First-principles data

* TaVTe3 (space group C2/m): r2SCAN+rVV10 electric field gradient Vzz at Ta -23.0 ×10²¹ V/m², ηQ(Ta) 0.44, Ta NQCC (absolute value) 1760 MHz, highest-frequency Ta NQR line 370 MHz, electric field gradient Vzz at V 3.27 ×10²¹ V/m², ηQ(V) 0.48
* La2Co3Si5 (space group #72): DFT (r2SCAN) electric field gradient Vzz at La 4.20 ×10²¹ V/m², ηQ(La) 0.35, La NQCC (absolute value) 20.9 MHz, highest-frequency La NQR line 4.43 MHz
* CaHf2TeO8 (space group #65): DFT (r2SCAN) electric field gradient Vzz at Ca 5.56 ×10²¹ V/m², ηQ(Ca) 0.40, Ca NQCC (absolute value) 5.48 MHz, highest-frequency Ca NQR line 1.16 MHz, electric field gradient Vzz at Hf 17.6 ×10²¹ V/m², ηQ(Hf) 0.28
* Y2Ni2Pt5Zn (space group #127): DFT (r2SCAN) electric field gradient Vzz at Zn -3.84 ×10²¹ V/m², ηQ(Zn) 0.00, Zn NQCC (absolute value) 11.3 MHz, highest-frequency Zn NQR line 3.40 MHz
* Sr2Al3Sn (space group #166): DFT (r2SCAN) electric field gradient Vzz at Sr -1.32 ×10²¹ V/m², ηQ(Sr) 0.00, Sr NQCC (absolute value) 9.72 MHz, highest-frequency Sr NQR line 1.62 MHz, electric field gradient Vzz at Al 1.67 ×10²¹ V/m², ηQ(Al) 0.85
* Sc5Co4Zn (space group #123): DFT (r2SCAN) electric field gradient Vzz at Zn -2.47 ×10²¹ V/m², ηQ(Zn) 0.00, Zn NQCC (absolute value) 7.30 MHz, highest-frequency Zn NQR line 2.19 MHz
* SrRh6SiBi3 (space group #187): DFT (r2SCAN) electric field gradient Vzz at Bi 24.7 ×10²¹ V/m², ηQ(Bi) 0.69, Bi NQCC (absolute value) 252 MHz, highest-frequency Bi NQR line 40.3 MHz
* C14H19NO5 (space group #1): r2SCAN+rVV10 electric field gradient Vzz at N -8.85 ×10²¹ V/m², ηQ(N) 0.12, N NQCC (absolute value) 4.37 MHz, highest-frequency N NQR line 3.41 MHz
* Cs5CoO2Te (space group #123): r2SCAN+rVV10 electric field gradient Vzz at Co 1.92 ×10²¹ V/m², ηQ(Co) 0.00, Co NQCC (absolute value) 19.5 MHz, highest-frequency Co NQR line 4.18 MHz, electric field gradient Vzz at O 0.85 ×10²¹ V/m², ηQ(O) 0.00
* Ti4AsN2 (space group Cmcm): DFT (r2SCAN) electric field gradient Vzz at As -6.09 ×10²¹ V/m², ηQ(As) 0.47, As NQCC (absolute value) 45.8 MHz, highest-frequency As NQR line 23.7 MHz, electric field gradient Vzz at N -1.23 ×10²¹ V/m², ηQ(N) 0.71
* MgZrIn6 (space group #123): DFT (r2SCAN) electric field gradient Vzz at Mg -0.55 ×10²¹ V/m², ηQ(Mg) 0.00, Mg NQCC (absolute value) 2.64 MHz, highest-frequency Mg NQR line 0.791 MHz, electric field gradient Vzz at Zr 0.34 ×10²¹ V/m², ηQ(Zr) 0.00
* BaFeRuO6 (space group #149): r2SCAN+U electric field gradient Vzz at Ba 1.85 ×10²¹ V/m², ηQ(Ba) 0.00, Ba NQCC (absolute value) 10.6 MHz, highest-frequency Ba NQR line 5.29 MHz, electric field gradient Vzz at Fe -1.13 ×10²¹ V/m², ηQ(Fe) 0.00
* YMo2SiC (space group #63): DFT (r2SCAN) electric field gradient Vzz at Si 2.08 ×10²¹ V/m², ηQ(Si) 0.59, electric field gradient Vzz at C -3.51 ×10²¹ V/m², ηQ(C) 0.41
* LaFe2C2 (space group #70): DFT (r2SCAN) electric field gradient Vzz at C 1.43 ×10²¹ V/m², ηQ(C) 0.39
* C14H10BrNO2 (space group #2): r2SCAN+rVV10 electric field gradient Vzz at N -8.45 ×10²¹ V/m², ηQ(N) 0.10, N NQCC (absolute value) 4.18 MHz, highest-frequency N NQR line 3.23 MHz, electric field gradient Vzz at Br 76.9 ×10²¹ V/m², ηQ(Br) 0.08
* Cs2HgSnCl6 (space group Fm-3m): r2SCAN+rVV10 electric field gradient Vzz at Cs 0.00 ×10²¹ V/m², electric field gradient Vzz at Hg 0.00 ×10²¹ V/m², electric field gradient Vzz at Sn 0.00 ×10²¹ V/m², electric field gradient Vzz at Cl 13.2 ×10²¹ V/m², ηQ(Cl) 0.00, Cl NQCC (absolute value) 26.0 MHz
* ScNi2P2 (space group #139): DFT (r2SCAN) electric field gradient Vzz at Sc -0.83 ×10²¹ V/m², ηQ(Sc) 0.00, Sc NQCC (absolute value) 4.44 MHz, highest-frequency Sc NQR line 0.951 MHz, electric field gradient Vzz at Ni 1.09 ×10²¹ V/m², ηQ(Ni) 0.00
* Rb2VI5Br (space group #42): r2SCAN+U+rVV10 electric field gradient Vzz at Rb 1.06 ×10²¹ V/m², ηQ(Rb) 0.29, Rb NQCC (absolute value) 3.43 MHz, highest-frequency Rb NQR line 1.74 MHz, electric field gradient Vzz at V -6.61 ×10²¹ V/m², ηQ(V) 0.29
* Y2Pd2Ge (space group #15): DFT (r2SCAN) electric field gradient Vzz at Ge -4.20 ×10²¹ V/m², ηQ(Ge) 0.52, Ge NQCC (absolute value) 19.9 MHz, highest-frequency Ge NQR line 3.25 MHz
* CaB4 (space group #127): DFT (r2SCAN) electric field gradient Vzz at Ca 1.73 ×10²¹ V/m², ηQ(Ca) 0.05, Ca NQCC (absolute value) 1.71 MHz, highest-frequency Ca NQR line 0.366 MHz
* C23H38N2O (space group #5): r2SCAN+rVV10 electric field gradient Vzz at O -12.2 ×10²¹ V/m², ηQ(O) 0.70, O NQCC (absolute value) 7.55 MHz, highest-frequency O NQR line 2.10 MHz, electric field gradient Vzz at N -10.4 ×10²¹ V/m², ηQ(N) 0.05
* Y4In2O (space group I4/mmm): DFT (r2SCAN) electric field gradient Vzz at In -3.31 ×10²¹ V/m², ηQ(In) 0.00, In NQCC (absolute value) 61.8 MHz, highest-frequency In NQR line 10.3 MHz, electric field gradient Vzz at O 4.07 ×10²¹ V/m², ηQ(O) 0.00
* Cs2LaTa6O3Br15 (space group #163): r2SCAN+rVV10 electric field gradient Vzz at Cs 0.64 ×10²¹ V/m², ηQ(Cs) 0.00, Cs NQCC (absolute value) 0.053 MHz, highest-frequency Cs NQR line 0.011 MHz, electric field gradient Vzz at La 10.4 ×10²¹ V/m², ηQ(La) 0.00
* RbCO3 (space group #15): DFT (r2SCAN) electric field gradient Vzz at C -2.93 ×10²¹ V/m², ηQ(C) 0.54